DFT results

freestanding (-111)-oriented monoclinic HfO$_2$ (P21/c) thin film with a thickness of 5 cation layers, with 2 × (O replaced by NH) on each face per 44 Å² cell by LDA on r²SCAN+rVV10 geometries (remark: not checked against measurements; sensitive to the arrangement of H) → magnitude of the difference between its faces' vacuum levels 0.00 eV
antipolar Pbca Hf$_{0.5}$Zr$_{0.5}$O$_2$ (010) slab in vacuum (6 cation layers), indexed on a 10.0 × 5.2 × 5.1 Å cell, Hf and Zr in alternate planes, with 5 H2O taken up on each face per 51 Å² cell by LDA on r²SCAN+rVV10 geometries (remark: not checked against measurements; some molecules are loosely bound and turn easily; sensitive to the arrangement of H) → magnitude of the difference between its faces' vacuum levels 0.19 eV
substrate-free ZrO$_2$ film 6 cation layers thick, cut parallel to the (001) plane of the tetragonal P42/nmc crystal, indexed on a 3.6 × 3.6 × 5.2 Å cell, with 2 NH3 taken up on each face per 26 Å² cell by PBEsol on r²SCAN+rVV10 geometries (remark: not checked against measurements; it may have no barrier to the lower form; sensitive to the arrangement of H; only metastable) → magnitude of the difference between its faces' vacuum levels 0.00 eV